At the r²SCAN+D3(BJ)-ATM level, neutral antisite Ga on the Sc sublattice (GaSc) in ScHf2Ga9 (#123) (48-atom cell, from the pure elements) shows an E_form of 3.5 eV. At the PET-OMAD-S (machine-learned potential) level, Mo2P3As (Cm) shows a cell volume per atom of 15 A^3/atom. At the PET-MAD-S 1.6 (machine-learned potential) level, Hg3STe2 (Cm) shows a cell volume per atom of 32 A^3/atom. According to EAM (force field), Co3Cu2Al2 (R3m) has a cell volume per atom of 13 A^3/atom. According to DFT (LDA), a neutral I interstitial in KICl2 (R-3m) (28-atom cell) has a net magnetic moment of the simulation cell (spin only) of 1 μ_B and a max. atomic spin moment m_s of 0.536 μ_B. According to HISS+SOC, a slab cut parallel to the (001) plane of ScNbGe (about 7 Å thick (on the ordered crystal's own axes), with La for the outermost Sc) has a computed electronic band gap of 0.0 eV. At the DFT-r2SCAN level, a neutral Mo vacancy (VMo) in Ti3Mo3Ge2Si (#157) (27-atom cell) shows a displacement d_max of the most displaced host atom of 0.256 Å. At the DFT-r2SCAN level, B on the N site (BN) (next to 3 Hf and 3 Zr) in HfZrNbN2 (#160) (25% B) shows an electronic DOS in a window of about ±0.4 eV centered on the Fermi energy of 0.435 states/eV per atom. At the DFT-HSE06 level, a neutral I vacancy (VI) in Ba2CN2BrI (#8) (28-atom cell) shows a computed widest band gap in the vicinity of the Fermi level of 3.186 eV, a computed energy separation between the highest filled and lowest empty states of 0.831 eV, a net magnetic moment of the simulation cell (spin only) of 1 μ_B and a max. atomic spin moment m_s of 0.025 μ_B. According to DFT-PBEsol, the (100) surface of VHfTaO6 (P42nm) (4.7 Å film) has an E_vac − E_VBM of 4.3 eV. According to TASK, CaYIr (#216) has a computed electronic band gap of 0.0 eV. According to DFT-HSE06, a neutral Cu vacancy (VCu) in IrCuIn4 (#123) (24-atom cell) has an electronic DOS in a window of about ±0.4 eV centered on the Fermi energy of 0.381 states/eV per atom.